Computed values

Pa-3 RuTe2(111) on I4122 CdAs2(100)
functional: r2SCAN+rVV10
work of separation: 1.40 J/m²
shortest distance across: 2.43 Å
interface dipole: 0.538 eV

orthorhombic Ag2O3 (010) on top of cubic BaSnO3 (110)
functional: r2SCAN+rVV10
work of separation: 1.62 J/m²
shortest distance across: 1.98 Å
interface dipole: 0.360 eV

rhombohedral LaCuO2 (01-12) on top of cubic RbF (100)
functional: r2SCAN+rVV10
work of separation: 0.581 J/m²
shortest distance across: 2.62 Å
interface dipole: 2.02 eV

cubic K2PtCl6 (100) on top of monoclinic ZnWO4 (010)
functional: r2SCAN+rVV10
work of separation: 0.295 J/m²
shortest distance across: 2.58 Å
interface dipole: -0.937 eV